Calculated properties

With DFT (r2SCAN), we obtain for monoclinic Na6ZnGe2 (C2/m, monoclinic) an average first-shell bond length around the Ge site of 2.385 Å.